According to r²SCAN, an O atom (neighbours Ga at 1.91 Å (which has 4 O), Zn at 1.94 Å (4 O), Zn at 1.99 Å (3 O), Zn at 2.13 Å (4 O); 2.28 Å from the defect) at an O vacancy (charge +2; the missing O was bonded to 1 Ga and 3 Zn; nearest metals Zn at 2.2 Å, Zn at 2.3 Å, Zn at 2.3 Å, Ga at 2.7 Å and Zn at 3.2 Å) in amorphous In-Ga-Zn oxide (In:Ga:Zn = 1:1:2) (remark: not checked against measurements; a learned potential made the glass; without the cell's charged background, about 0.2 eV higher per unit of positive charge; with the core hole its sign may differ) has a ΔE_B(O 1s, initial state) with respect to the pristine-film O average of 0.71 eV and an initial-state ΔBE(O 1s) vs. the same atom without the defect of 0.89 eV. According to r²SCAN, an O atom (bonded to 4 In; 3.96 Å from the defect) at two interstitial H from a split H2 (charge 0; as one H on metal and a hydroxyl; the metals nearest to either H are In at 1.8 Å, Zn at 2.3 Å, In at 2.6 Å, In at 2.8 Å and In at 3.2 Å) in a-InZnO (In:Zn = 5:1) (remark: not checked against measurements; a learned potential made the glass; with the core hole its sign may differ) has a ΔE_B(O 1s, initial state) with respect to the pristine-film O average of 0.21 eV and an initial-state ΔBE(O 1s) vs. the same atom without the defect of 0.04 eV. According to r²SCAN, an O atom (bonded to 2 In and 1 Ga; 2.66 Å from the defect) at an O vacancy (charge +2; the missing O was bonded to 2 In and 1 Ga; nearest metals Ga at 2.1 Å, In at 2.4 Å, In at 2.4 Å, Zn at 2.9 Å and In at 3.5 Å) in a-InGaZnO (In:Ga:Zn = 10:1:1) (remark: not checked against measurements; a learned potential made the glass; without the cell's charged background, about 0.2 eV higher per unit of positive charge; with the core hole its sign may differ) has a ΔE_B(O 1s, initial state) with respect to the pristine-film O average of -0.04 eV and an initial-state ΔBE(O 1s) vs. the same atom without the defect of 0.18 eV. At the r²SCAN level, an O atom (bonded to 2 Ga and 2 Zn; 2.66 Å from the defect) at an O vacancy with one H 3.5 Å away (charge -1; as H on metal; the missing O was bonded to 1 In and 3 Zn; the metals nearest to the vacant site are In at 1.6 Å, In at 1.8 Å, Zn at 2.0 Å, Zn at 3.6 Å and In at 3.9 Å) in a-InGaZnO4 (cooling rate 270 K/ps) (remark: not checked against measurements; a learned potential made the glass; metals trap two of the electrons, and in HSE06 such forms are almost never as stable as charge +1; includes a lasting rearrangement of the glass; without the cell's charged background, about 0.2 eV higher per unit of positive charge; with the core hole its sign may differ) shows a ΔE_B(O 1s, initial state) with respect to the pristine-film O average of 0.05 eV and an initial-state ΔBE(O 1s) vs. the same atom without the defect of 0.19 eV. According to r²SCAN, an O atom (bonded to 2 In and 2 Ga; 2.72 Å from the defect) at an O vacancy with one H 3.2 Å away (charge -1; as H on metal; the missing O was bonded to 1 In, 1 Ga and 2 Zn; the metals nearest to the vacant site are Ga at 1.5 Å, In at 1.9 Å, Zn at 2.2 Å, In at 3.0 Å and In at 3.6 Å) in a-InGaZnO (In:Ga:Zn = 2:1:2) (remark: not checked against measurements; a learned potential made the glass; metals trap two of the electrons, and in HSE06 such forms are almost never as stable as charge +1; without the cell's charged background, about 0.2 eV higher per unit of positive charge; with the core hole its sign may differ) has a ΔE_B(O 1s, initial state) with respect to the pristine-film O average of 0.13 eV and an initial-state ΔBE(O 1s) vs. the same atom without the defect of 0.04 eV. At the r²SCAN level, an O atom (bonded to 4 Zn; 2.70 Å from the defect) at interstitial H (charge +1; as a hydroxyl; nearest metals Zn at 2.3 Å, Zn at 2.5 Å, Zn at 2.5 Å, Zn at 2.6 Å and Zn at 2.7 Å) in a-GaZnO (Ga:Zn = 1:5) (remark: not checked against measurements; a learned potential made the glass; without the cell's charged background, about 0.2 eV higher per unit of positive charge; with the core hole its sign may differ) shows a ΔE_B(O 1s, initial state) with respect to the pristine-film O average of 0.25 eV and an initial-state ΔBE(O 1s) vs. the same atom without the defect of 0.16 eV. According to r²SCAN, an O atom (bonded to 4 Zn; 2.82 Å from the defect) at an O vacancy holding two H (charge 0; as two H on metals; the missing O was bonded to 2 In and 2 Zn; nearest metals Zn at 2.1 Å, Zn at 2.1 Å, In at 2.2 Å, In at 2.8 Å and Zn at 3.2 Å) in a-InZnO (In:Zn = 1:5) (remark: not checked against measurements; a learned potential made the glass; with the core hole its sign may differ) has a ΔE_B(O 1s, initial state) with respect to the pristine-film O average of -0.02 eV and an initial-state ΔBE(O 1s) vs. the same atom without the defect of -0.11 eV. At the r²SCAN level, an O atom (bonded to 1 In, 2 Ga and 1 Zn; to 1 In and 2 Ga without the defect; 2.65 Å from the defect) at an O vacancy with one H 2.6 Å away (charge -1; as H on metal; the missing O was bonded to 1 In and 2 Ga; the metals nearest to the vacant site are Ga at 1.4 Å, In at 1.9 Å, Ga at 2.1 Å, Zn at 3.1 Å and Ga at 3.4 Å) in a-InGaZnO (In:Ga:Zn = 1:4:1) (remark: not checked against measurements; a learned potential made the glass; metals trap two of the electrons, and in HSE06 such forms are almost never as stable as charge +1; without the cell's charged background, about 0.2 eV higher per unit of positive charge; with the core hole its sign may differ) shows a ΔE_B(O 1s, initial state) with respect to the pristine-film O average of -0.05 eV and an initial-state ΔBE(O 1s) vs. the same atom without the defect of 0.13 eV. At the r²SCAN level, an O atom (bonded to 3 Ga; 3.48 Å from the defect) at an O vacancy holding one H (charge +1; as H on metal; the missing O was bonded to 2 Ga and 1 Zn; nearest metals Ga at 1.6 Å, Zn at 2.4 Å, Ga at 2.4 Å, Ga at 3.1 Å and Ga at 3.1 Å) in a-GaZnO (Ga:Zn = 2:1) (remark: not checked against measurements; a learned potential made the glass; without the cell's charged background, about 0.2 eV higher per unit of positive charge; with the core hole its sign may differ) shows a ΔE_B(O 1s, initial state) with respect to the pristine-film O average of 0.53 eV and an initial-state ΔBE(O 1s) vs. the same atom without the defect of -0.05 eV. According to r²SCAN, an O atom (neighbours Ga at 1.88 Å (which has 5 O), In at 2.07 Å (5 O), In at 2.22 Å (6 O); 3.53 Å from the defect) at an O vacancy (charge +2; the missing O was bonded to 2 In and 1 Ga; nearest metals Ga at 2.6 Å, In at 2.6 Å, In at 2.8 Å, In at 3.2 Å and In at 3.4 Å) in amorphous In-Ga oxide (In:Ga = 2:1) (remark: not checked against measurements; a learned potential made the glass; includes a lasting rearrangement of the glass; without the cell's charged background, about 0.2 eV higher per unit of positive charge; with the core hole its sign may differ) has a ΔE_B(O 1s, initial state) with respect to the pristine-film O average of -0.13 eV and an initial-state ΔBE(O 1s) vs. the same atom without the defect of -0.43 eV. According to r²SCAN, an O atom (bonded to 1 In and 3 Zn; 3.34 Å from the defect) at an O vacancy holding two H (charge 0; as two H on metals; the missing O was bonded to 4 Zn; nearest metals Zn at 1.7 Å, Zn at 2.0 Å, Zn at 2.5 Å, Zn at 3.1 Å and Zn at 3.4 Å) in a-InZnO (In:Zn = 1:3) (remark: not checked against measurements; a learned potential made the glass; includes a lasting rearrangement of the glass; with the core hole its sign may differ) has a ΔE_B(O 1s, initial state) with respect to the pristine-film O average of -0.27 eV and an initial-state ΔBE(O 1s) vs. the same atom without the defect of 0.15 eV. At the r²SCAN level, an O atom (bonded to 2 Ga and 1 Zn; to 2 Ga and 2 Zn without the defect; 3.95 Å from the defect) at interstitial H (charge -1; as a hydroxyl; nearest metals Ga at 2.5 Å, Ga at 2.5 Å, In at 2.6 Å, In at 2.7 Å and In at 2.8 Å) in a-InGaZnO (In:Ga:Zn = 4:1:1) (remark: not checked against measurements; a learned potential made the glass; the structure isn't a minimum in HSE06; metals trap two of the electrons, and in HSE06 such forms are almost never as stable as charge +1; without the cell's charged background, about 0.2 eV higher per unit of positive charge; with the core hole its sign may differ) shows a ΔE_B(O 1s, initial state) with respect to the pristine-film O average of 0.14 eV and an initial-state ΔBE(O 1s) vs. the same atom without the defect of 0.27 eV.